First-principles data

Within ωB97M-V//ωB97X-D3(BJ), the reaction TaO₂F⁺(g) → TaOF(g) + O⁺(g) (remark: not checked against measurements; spin-contaminated) is found to have a dissociation energy D_0 of 9.90 eV.